Computed values

bare Rh(111), surface Rh atom (bonded to 9 Rh, and to N of the adsorbate; 0.1 Å above the adsorbate-free surface's top heavy atom) beside intact adsorbed pyrrole, coverage 1.01 per nm² by RPBE ΔSCF on r²SCAN+rVV10 geometries (remark: its lab check passed, but had no case like this) → Rh 3d5/2 binding energy (referenced to the Fermi level, calibrated to one measured line) 307.09 eV, ΔE$_B$(Rh 3d5/2) relative to the substrate line -0.13 eV